{"compound": "LaCoP", "space_group": "I4_1md", "method": "PBEsol+DMFT", "max. long-lived d moment (PM state) [Bohr magnetons]": 0.357, "largest instantaneous d-shell magnetic moment [Bohr magnetons]": 1.456, "mass enhancement m*/m": 1.468}
{"compound": "MnHfH6", "space_group": "R-3m", "method": "PBEsol+DMFT", "max. long-lived d moment (PM state) [Bohr magnetons]": 1.088, "largest instantaneous d-shell magnetic moment [Bohr magnetons]": 1.985, "mass enhancement m*/m": 2.489}